Calculated properties

Compound, System, Functional, Remark, Result
extra O atom at an interstitial site near the amorphous Al2O3/amorphous SiO2 interface, "d = 2.0 Å from interface 1 into a-Al2O3, bonding: 3 Al (q = +2), 4 Al (q = -2)", r2SCAN, one site in one model; the glass itself may hold the carrier; includes a wider rearrangement of the stack; the defect moves or rebonds away from this site; not converged with the cell's size; an unsure charge correction; the same calculation in HSE06 missed its lab check, thermodynamic transition level ε(+1/-2) relative to the valence band maximum of amorphous Al2O3 0.32 eV
extra O atom at an interstitial site near the amorphous ZrO2/amorphous Al2O3 interface, "in amorphous Al2O3, 0.9 Å away from interface 1, relaxed coordination 2 × Al + 1 × Zr in charge state +2 and 3 × Al in charge state -2", HSE06, one site in one model; a metastable level; the defect moves or rebonds away from this site; not converged with the cell's size; this method missed its lab check, "thermodynamic transition level ε(+1/0) relative to the valence band maximum of amorphous Al2O3 1.00 eV; EC − Et (+1/0, a-Al2O3) 4.43 eV"
extra O atom at an interstitial site near the amorphous Al2O3/amorphous InGa3Zn2O8 interface, "in amorphous Al2O3, 3.6 Å away from interface 1, relaxed coordination 1 × Al + 1 × O in charge state +1 and 4 × Al in charge state -2", HSE06, one site in one model; a metastable level; this method missed its lab check, "thermodynamic transition level ε(-1/-2) relative to the valence band maximum of amorphous Al2O3 1.73 eV; EC − Et (-1/-2, a-Al2O3) 3.70 eV"
vacant O site near the interface of amorphous Al2O3 on bixbyite-phase In2O3(001), "0.1 Å into the bixbyite In2O3 from interface 2, at a site bonded to 1 Al + 2 In", HSE06, one site in one model; one charge is only metastable; this method missed its lab check, "thermodynamic transition level ε(+2/0) relative to the valence band maximum of amorphous Al2O3 2.31 eV; EC − Et (+2/0, a-Al2O3) 3.13 eV"